Task: estimate the r2SCAN+rVV10 and r2SCAN result for α-HgI2 (space group P42/nmc, No. 137).
Answer: strongest infrared line wavenumber 101 1/cm, integrated molar absorption coefficient of the strongest IR band 148 km/mol, total IR intensity 213 km/mol and ω_LO,max 133 1/cm